First-principles data

Rb2KTlF6 [C2/m]; r²SCAN; electron effective mass for density of states calculations 0.87 m0; CB effective density of states at room temperature 2e+19 cm⁻³; energy distance from the lowest conduction band to the next 3.89 eV; effective mass of a hole (m*h) 6.3 m0; density-of-states mass md* for holes 18 m0; effective density of states in the valence band at room temperature 2e+21 cm⁻³
tetragonal SrLa2Cu2O6 [#139]; r²SCAN; electron effective mass for density of states calculations 3.8 m0; CB effective density of states at room temperature 1.9e+20 cm⁻³; separation between the lowest conduction band and the next one of the same spin 0.00 eV; effective mass of a hole (m*h) 0.60 m0; density-of-states mass md* for holes 3.2 m0; effective density of states in the valence band at room temperature 1.4e+20 cm⁻³
orthorhombic BaSrCuO3 [#44]; r²SCAN; electron effective mass for density of states calculations 11 m0; CB effective density of states at room temperature 8.9e+20 cm⁻³; separation between the lowest conduction band and the next one of the same spin 0.96 eV; effective mass of a hole (m*h) 0.75 m0; density-of-states mass md* for holes 7.5 m0; effective density of states in the valence band at room temperature 5.2e+20 cm⁻³
orthorhombic SrZnOTe [#36]; r²SCAN; electron effective mass for density of states calculations 0.23 m0; CB effective density of states at room temperature 2.8e+18 cm⁻³; energy distance from the lowest conduction band to the next 0.72 eV; effective mass of a hole (m*h) 0.47 m0; density-of-states mass md* for holes 0.80 m0; effective density of states in the valence band at room temperature 1.8e+19 cm⁻³
orthorhombic LaAmZr2O7 [#74]; r²SCAN; electron effective mass for density of states calculations 10 m0; CB effective density of states at room temperature 8.2e+20 cm⁻³; separation between the lowest conduction band and the next one of the same spin 0.00 eV; energy separation to the opposite-spin conduction band minimum 1.45 eV; effective mass of a hole (m*h) 5.5 m0; density-of-states mass md* for holes 6.6 m0
cubic Cs4PbSn3Cl12 [#229]; r²SCAN+rVV10; electron effective mass for density of states calculations 0.90 m0; CB effective density of states at room temperature 2.2e+19 cm⁻³; energy distance from the lowest conduction band to the next 0.00 eV; effective mass of a hole (m*h) 0.12 m0; density-of-states mass md* for holes 0.12 m0; effective density of states in the valence band at room temperature 9.8e+17 cm⁻³
CsCuPS4 [I4/mcm]; r²SCAN+rVV10; electron effective mass for density of states calculations 9.5 m0; CB effective density of states at room temperature 7.4e+20 cm⁻³; separation between the lowest conduction band and the next one of the same spin 0.00 eV; effective mass of a hole (m*h) 5.0 m0; density-of-states mass md* for holes 9.6 m0; effective density of states in the valence band at room temperature 7.5e+20 cm⁻³
KZn2(BO3)Cl2 [R32]; r²SCAN; electron effective mass for density of states calculations 0.51 m0; CB effective density of states at room temperature 9e+18 cm⁻³; energy distance from the lowest conduction band to the next 2.50 eV; effective mass of a hole (m*h) 2.2 m0; density-of-states mass md* for holes 5.8 m0; effective density of states in the valence band at room temperature 3.5e+20 cm⁻³
orthorhombic SrAg2GeO4 [#23]; r²SCAN; electron effective mass for density of states calculations 0.33 m0; CB effective density of states at room temperature 4.8e+18 cm⁻³; energy distance from the lowest conduction band to the next 3.10 eV; effective mass of a hole (m*h) 1.0 m0; density-of-states mass md* for holes 1.1 m0; effective density of states in the valence band at room temperature 3.1e+19 cm⁻³
monoclinic C13H13N3O2 [#4]; r²SCAN+rVV10; electron effective mass for density of states calculations 4.3 m0; CB effective density of states at room temperature 2.2e+20 cm⁻³; energy distance from the lowest conduction band to the next 0.09 eV; effective mass of a hole (m*h) 3.6 m0; density-of-states mass md* for holes 3.8 m0; effective density of states in the valence band at room temperature 1.8e+20 cm⁻³
cubic Zn3B7O13Cl [#219]; r²SCAN; electron effective mass for density of states calculations 0.59 m0; CB effective density of states at room temperature 1.1e+19 cm⁻³; energy distance from the lowest conduction band to the next 0.53 eV; effective mass of a hole (m*h) 5.6 m0; density-of-states mass md* for holes 10 m0; effective density of states in the valence band at room temperature 8.3e+20 cm⁻³
K4RaH6 [Cmcm]; r²SCAN; electron effective mass for density of states calculations 0.66 m0; CB effective density of states at room temperature 1.3e+19 cm⁻³; energy distance from the lowest conduction band to the next 0.00 eV; effective mass of a hole (m*h) 3.0 m0; density-of-states mass md* for holes 7.1 m0; effective density of states in the valence band at room temperature 4.7e+20 cm⁻³
AgZnGaF6 [P-31c]; r²SCAN; electron effective mass for density of states calculations 0.50 m0; CB effective density of states at room temperature 8.9e+18 cm⁻³; energy distance from the lowest conduction band to the next 1.44 eV; effective mass of a hole (m*h) 5.5 m0; density-of-states mass md* for holes 18 m0; effective density of states in the valence band at room temperature 1.9e+21 cm⁻³
trigonal Sr3Po2Se [#164]; r²SCAN+rVV10; electron effective mass for density of states calculations 0.94 m0; CB effective density of states at room temperature 2.3e+19 cm⁻³; energy distance from the lowest conduction band to the next 1.31 eV; effective mass of a hole (m*h) 0.60 m0; density-of-states mass md* for holes 0.97 m0; effective density of states in the valence band at room temperature 2.4e+19 cm⁻³
triclinic C12H12CdN4O5S [#2]; r²SCAN+rVV10; electron effective mass for density of states calculations 6.1 m0; CB effective density of states at room temperature 3.8e+20 cm⁻³; energy distance from the lowest conduction band to the next 0.20 eV; effective mass of a hole (m*h) 12 m0; density-of-states mass md* for holes 7.2 m0; effective density of states in the valence band at room temperature 4.8e+20 cm⁻³
monoclinic Rb2Cu2HgCl6 [#12]; r²SCAN+rVV10; electron effective mass for density of states calculations 0.50 m0; CB effective density of states at room temperature 8.8e+18 cm⁻³; energy distance from the lowest conduction band to the next 3.17 eV; effective mass of a hole (m*h) 2.1 m0; density-of-states mass md* for holes 2.7 m0; effective density of states in the valence band at room temperature 1.1e+20 cm⁻³